Formula; Case; Functional; Remark; Result
dissociation of adsorbed BHOC(CH3)(CHC(CH3)(O)) into adsorbed BOC(CH3)(CHC(CH3)(O)) and an adsorbed H atom on the (111) surface of Ir; -; optB88-vdW//rev-vdW-DF2; "the same calculation in rev-vdW-DF2 missed its lab check; no saddle, as the path falls straight to the products"; barrier along the proposed path, relative to the adsorbed reactant 0.34 eV
dissociation of adsorbed Al(C2H5)Cl into adsorbed Al(C2H5) and Cl on the Al/Ni-terminated NiAl(110) surface; -; RPBE//rev-vdW-DF2; no saddle was found on the path; barrier along the proposed path, relative to the adsorbed reactant 0.47 eV
elementary step CNCO* + * → CN* + CO* on Ru(10-15); -; RPBE//rev-vdW-DF2; no saddle was found on the path; barrier along the proposed path, relative to the adsorbed reactant 0.00 eV
reaction Al(CH3CH(CH2)CH3)2* → Al(CH3CH(CH2)CH3)* + CH3CH(CH2)CH3* on Al-terminated γ-TiAl(110); -; r²SCAN+rVV10//rev-vdW-DF2; "the same calculation in rev-vdW-DF2 missed its lab check; no saddle, as the path falls straight to the products; the slab's lower magnetic state isn't used"; barrier along the proposed path, relative to the adsorbed reactant 0.02 eV
surface reaction AlI2_ads → AlI_ads + I_ads on single-crystal Mo(321); -; optB88-vdW//rev-vdW-DF2; "the same calculation in rev-vdW-DF2 missed its lab check; a bond is so stretched that an adsorbate may be little more than its pieces; no saddle, as the path falls straight to the products; the top lies below the separated reactants or products"; barrier along the proposed path, relative to the adsorbed reactant -0.08 eV
the reaction Ta(HCl)NCl3* → TaNCl3* + HCl* on N-terminated ε-TaN(10-11); -; rev-vdW-DF2; "this method missed its lab check; the barrier may be far too high, as the path may not begin at the reactant's lowest pose; no saddle, as the path falls straight to the products; a reactant or product has no intact minimum; further bonds break past the saddle"; barrier along the proposed path, relative to the adsorbed reactant 0.60 eV
the reaction C2H2* → 2 CH* on Rh(111) precovered with 4.0 C per nm²; 1.01 nm² cell; optB88-vdW//rev-vdW-DF2; "the same calculation in rev-vdW-DF2 missed its lab check on clean surfaces' barriers; the barrier may be far too high, as the top wasn't joined to the reactant; no saddle, as the path falls straight to the products"; "barrier along the proposed path, relative to the adsorbed reactant 0.76 eV; energy of the highest point on the proposed reaction path with respect to the isolated adsorbed products 0.92 eV"
reaction Ti(cyclo[CCHCHCHCH])(N(CH3)2)3* → Ti(N(CH3)2)3* + cyclo[CCHCHCHCH]* on N/Ti-terminated TiN(100); -; rev-vdW-DF2; "this method missed its lab check; no saddle, and the path may rise further; the top lies below the separated reactants or products"; barrier along the proposed path, relative to the adsorbed reactant 0.83 eV
AlH(CH3)Cl(a) → AlHCl(a) + CH3(a), CoAl(110), Al/Co termination; -; optB88-vdW//rev-vdW-DF2; "the same calculation in rev-vdW-DF2 missed its lab check; no saddle, as the path falls straight to the products"; "barrier along the proposed path, relative to the adsorbed reactant 0.31 eV; barrier along the proposed path, relative to the gas-phase reactant -2.33 eV"
the reaction Ru(chd)(CO)2* → Ru(CO)2* + chd* on Al-terminated RuAl(100); chd: 1,3-cyclohexadiene; RPBE//rev-vdW-DF2; no saddle was found on the path; barrier along the proposed path, relative to the adsorbed reactant 0.61 eV
the reaction Al(CH3CH(CH2)CH3)(Cp)* → Al(CH3CH(CH2)CH3)* + (Cp)* on Al-terminated θ-CuAl2(001); -; RPBE//rev-vdW-DF2; "a bond is so stretched that an adsorbate may be little more than its pieces; the path may not begin at the reactant's pose; no saddle was found on the path"; barrier along the proposed path, relative to the adsorbed reactant 0.00 eV
reaction Co(cyclo[CCHCHCHCH])* → Co* + cyclo[CCHCHCHCH]* on Co/Si-terminated CoSi(100); -; RPBE//rev-vdW-DF2; no saddle was found on the path; barrier along the proposed path, relative to the adsorbed reactant 1.76 eV